First-principles data

[HSE06] beta-gallium oxide, N-for-O substitution neighboring a Zn-for-Ga substitution (NO–ZnGa), charge +2, spin 1, on the Ga site with 4 O at a mean 1.84 Å and the O site with 3 Ga at a mean 1.91 Å, about C1 symmetry, nucleus: Zn with 3 O at 1.85 to 1.91 Å and 1 N at 2.20 Å, part of the defect, 2.2 Å from the atom with the most spin (remark: the ground state is unsure; the isotropic part lacks core polarization): principal component of A(⁶⁷Zn) with the smallest absolute value = -0.44 MHz, middle ⁶⁷Zn A-tensor principal value (ordered by magnitude) = -8.15 MHz, ⁶⁷Zn A-tensor principal value (largest by magnitude) = -9.44 MHz